Calculations on a film of Fd-3m TiW (111) [bcc (111)] on P6_3/mmc BN (0001) with r2SCAN+rVV10 yield a minimum interfacial distance of 2.52 angstrom and a dipole potential step across the interface of 1.01 eV.
With r2SCAN+rVV10, we obtain for a film of Pm-3m CoAl (100) on Fm-3m LaP (100) a minimum interfacial distance of 2.14 angstrom and a dipole potential step across the interface of 0.661 eV.
With r2SCAN+rVV10, we obtain for a film of P6_3/mmc Ti (0001) on P-4m2 CdZnTe2 (100) [zincblende (110)] a minimum interfacial distance of 2.61 angstrom and a dipole potential step across the interface of -0.0725 eV.
With r2SCAN+rVV10, we obtain for a film of Pm-3m SrMg (100) on Fm-3m MgO (100) a minimum interfacial distance of 2.17 angstrom and a dipole potential step across the interface of 1.37 eV.
With r2SCAN+rVV10, we obtain for a film of Im-3m W (110) on P4_2/mnm ZnF2 (110) a minimum interfacial distance of 2.29 angstrom and a dipole potential step across the interface of -0.831 eV.
With r2SCAN+rVV10, we obtain for a film of Fm-3m ErAs (100) on Pm-3m SrTiO3 (100) a minimum interfacial distance of 2.56 angstrom and a dipole potential step across the interface of -0.0119 eV.
Calculations on a film of R-3m KErS2 (10-14) on P3_221 SiO2 (10-10) with r2SCAN+rVV10 yield a minimum interfacial distance of 2.04 angstrom.
With r2SCAN+rVV10, we obtain for a film of P-3m1 PtSe2 (0001) on P-3m1 La2O2S (01-11) a minimum interfacial distance of 2.94 angstrom and a dipole potential step across the interface of 0.559 eV.
With r2SCAN+rVV10, we obtain for a film of P6/mmm MgB2 (10-11) on Fm-3m CaO (100) a minimum interfacial distance of 1.50 angstrom and a dipole potential step across the interface of 1.75 eV.
Calculations on a film of Pm-3m SrTiO3 (110) on R3c BiAlO3 (11-20) with r2SCAN+rVV10 yield a minimum interfacial distance of 1.90 angstrom.
Calculations on a film of Fm-3m Ag (110) on Fm-3m CaO (100), coincidence cell 2 with r2SCAN+rVV10 yield a minimum interfacial distance of 2.50 angstrom and a dipole potential step across the interface of 1.51 eV.
Calculations on P21/m MoTe2(001) on Pm-3m ScF3(110) with r2SCAN+rVV10 yield a minimum interfacial distance of 2.94 angstrom and a dipole potential step across the interface of -1.34 eV.